First-principles data

We ran RPBE on r2SCAN+rVV10 geometries on a short-circuited asymmetric capacitor of tetragonal PbTiO3 (001) (P4mm) on SrRuO3(001) with SrO termination, topped by Ir(001) (17 cation planes, TiO2-terminated, cubic perovskite SrRuO3 and fcc Ir electrodes strained to the film, abrupt single-domain model, P down after spontaneous switching from P up) (remark: not checked against measurements; carriers spilled into the film in r2SCAN+rVV10, so barriers and fields reflect a pinned band edge, not the interface) and found that its E_⊥ in the film (normal to the film plane, negative if opposing P) is -2.0 MV/cm.